LAK on r²SCAN geometries gives a Ga atom (bonded to 4 O at 1.83 to 1.88 Å) (the highest in coupling of 5 such) in non-crystalline In–Ga–Zn oxide with [In]:[Ga]:[Zn] = 2:3:1 (defect-free quenched configuration #3) (remark: such values missed their lab check; a learned potential made the glass) a NQCC C_Q for Ga-71 of 17.3 MHz.